Computed values

Q: What does HSE06 hybrid DFT give for CdZn3S2Se2 (space group R3m) (-1.2% biaxial strain in the (11-20) plane)?
A: The computed energy gap is 2.41 eV.

Q: What does PET-OMat-S (machine-learned potential) give for rhombohedral SbAlP₂ (space group R3m)?
A: The average volume per atom is 26.5 Å³ per atom.

Task: estimate the DFT (PBE) result for Cu2InAlS4 (space group I-4) (+2% biaxial strain in the (001) plane).
Answer: average volume per atom 20.6 Å³ per atom

Q: What does revTPSS give for monoclinic Zn₅Mg₃S₈ (space group Pm)?
A: The computed lowest direct band-gap energy E_dir is 2.565 eV.

Q: What does DFT (PBE) give for monoclinic NbTa₅N₆ (space group Cm) (under biaxial strain of +1% in the (010) plane)?
A: The near-Fermi-level density of states (DOS, window half-width ≈ 0.4 eV) is 0.119 states/eV per atom, the strain energy per atom is 4.497 meV per atom and the mean in-plane normal stress in the tension-positive convention is 6.390 GPa.

Q: What does r2SCAN meta-GGA give for bcc Ag?
A: The near-Fermi-level density of states (DOS, window half-width ≈ 0.2 eV) is 0.264 states/eV per atom and the mean Fermi speed is 14.60 10⁵ m/s.

Task: estimate the PET-MAD-S 1.6 (machine-learned potential) result for monoclinic GaInAs₂ (space group Cm) (under biaxial strain of -2% in the (001) plane).
Answer: average volume per atom 24.8 Å³ per atom

Task: estimate the CHGNet 0.3.0 (machine-learned potential) result for B-Nb₂O₅ (space group C2/c) (uniaxial [010] strain of -1%).
Answer: strain energy per atom 0.398 meV per atom and longitudinal stress in uniaxial tension (+) or compression (−) -0.958 GPa